DFT results

r²SCAN+rVV10 run on Ca4PBr5 in C2/m, monoclinic finished: energy of formation = -2.12 eV/atom
r²SCAN+rVV10 run on Hg2Sb3Br in C2/c finished: energy of formation = -0.17 eV/atom
rev-vdW-DF2 run on TaI2ClF6 in Cc, monoclinic finished: energy of formation = -2.21 eV/atom
r2SCAN run on SrTlPb in P63/mmc finished: energy of formation = -0.41 eV/atom